Calculated properties

r²SCAN+rVV10 predicts that the reaction Si-CH3 + HCl → Si-Cl + CH4 of one molecule with one Si-CH3 bond in hydrogenated amorphous silicon carbonitride (SiCN:H) with 39% H (modelled as Si36N22C28H54) (at one 1.86 Å bond picked as typical, with the attacked Si bonded to 2 N and 2 C, and the leaving C to 3 H and 1 Si at angles of 110°, 110° and 113° to the bond, with the molecule beside it, before it reacts) (remark: the glass is a bond-switching model) has a net atomic charge on the attacked Si (Bader) of 2.97 e, a partial charge (Bader) on the leaving C of -0.76 e, a q_Bader(Cl of the molecule) of -0.37 e and a Bader charge of the transferred hydrogen of 0.31 e.